Calculated properties

## K2Tl2Se2S [C2/m, no. 12]
r2SCAN shifted to the HSE06 gap + SOC results
index of refraction n for 589 nm light: 2.02